PBEsol gives Cd3ZnS2Se2 in R3m (-1.5% biaxial strain in the (11-20) plane) an εzz (z normal to the (11-20) plane) of 1.606 %.
PBEsol predicts that Sn4C3Ge in P3m1 (+1.5% biaxial strain in the (11-20) plane) has an εzz (z normal to the (11-20) plane) of -1.039 %.
PBE predicts that Ga4InAsSb4 in R3m (+0.5% isotropic strain within the (11-20) plane) has an εzz (z normal to the (11-20) plane) of -0.296 %.
PBEsol predicts that Ti8C5 in R-3m (-1% biaxial strain in the (11-20) plane) has an εzz (z normal to the (11-20) plane) of 0.513 %.